Computed values

* GaSb–In<sub>0.5</sub>Ga<sub>0.5</sub>As<sub>0.375</sub>Sb<sub>0.625</sub> heterointerface grown on GaSb(001): HSE06 with spin–orbit coupling CBM of the second layer relative to the first layer -0.437 eV, VBM of the first layer relative to the second layer 0.131 eV, calculated bandgap of the first layer 0.589 eV, calculated bandgap of the second layer 0.284 eV
* BaHf<sub>0.75</sub>Ti<sub>0.25</sub>O<sub>3</sub>–Ba<sub>0.5</sub>Pb<sub>0.5</sub>Hf<sub>0.25</sub>Sn<sub>0.75</sub>O<sub>3</sub> heterointerface grown on Ba<sub>0.5</sub>Pb<sub>0.5</sub>Hf<sub>0.25</sub>Sn<sub>0.75</sub>O<sub>3</sub>(001): a dielectric-dependent hybrid with spin–orbit coupling (remark: this method failed a lab check: barrier for electrons) CBM of the second layer relative to the first layer -0.047 eV